First-principles data

When the reaction tBuCOOH → C5H9O2* + H* (by C-H scission; tBuCOOH = pivalic acid) on clean ruthenium (0001) surface (1.01 nm² supercell) is calculated with r2SCAN+rVV10, the QTAIM charge of the reacting C atom at the transition state is -0.18 e and the QTAIM charge of the reacting H atom at the transition state is -0.04 e.

We ran r2SCAN+rVV10 on the reaction Hf(NMe2)4 → C8H23HfN4* + H* (by C-H scission; Hf(NMe2)4 = tetrakis(dimethylamido)hafnium) at a full inhibitor layer of ethanethiol (bound by EtSH → C2H5S* + ½ H2; 6.1 per nm²) on clean tungsten (110) surface (1.48 nm² supercell) (remark: the inhibitors move aside, over an unknown barrier) and found that its QTAIM charge of the reacting C atom at the transition state is 0.48 e and its QTAIM charge of the reacting H atom at the transition state is -0.35 e.